Simulation summary

At the r2SCAN+rVV10 level, tris(tert-butoxy)(hydroxy)silane adsorbed on a-Si3N4 with 4.3 NH2/nm² and 4.3 NH/nm² (1.16 nm² periodic slab model) (remark: crowded by its periodic images; one patch of a glass that a learned potential made; the slab has a lower form) shows a shortest hydrogen–nitrogen distance, from the molecule to the surface of 1.81 Å, a shortest oxygen–hydrogen distance, from the molecule to the surface of 2.13 Å, a largest relative O–H bond length change (elongation) in the adsorbed molecule of 4 % and a Bader net charge of the adsorbate of -0.05 e.